Crystal, Symmetry, Functional, Result
TaWSe3Te, P3m1, r2SCAN+D3(BJ), atomic volume 22.5 A^3/atom
MgSrZn2O4, I-42m, r²SCAN, mass per unit volume 4.999 g/cm3; average nearest-neighbour interatomic distance 2.032 Å; cell parameter a 5.321 Å; c-axis lattice parameter 7.194 Å; average of the 4 shortest interatomic distances from the Sr site 2.452 Å
PbCdSe2, Pmc2_1, GGA-PBEsol, min. optical phonon freq. at Γ (imag. as negative) 13.23 1/cm; ε∞ (isotropic average) 8.271; n∞ (orientational average) 2.876
VB3, R-3m, vdW-DF3-opt2, atomic volume 8.3 A^3/atom